ordered Ca$_{0.25}$Sr$_{0.75}$S (#123) was studied in WC, where its calculated band gap equals 2.39 eV.
Ca$_{4}$Au (#221) (using the Ca$_{4}$Ni cell parameters) was studied in HSE06, where its calculated band gap equals 0.00 eV.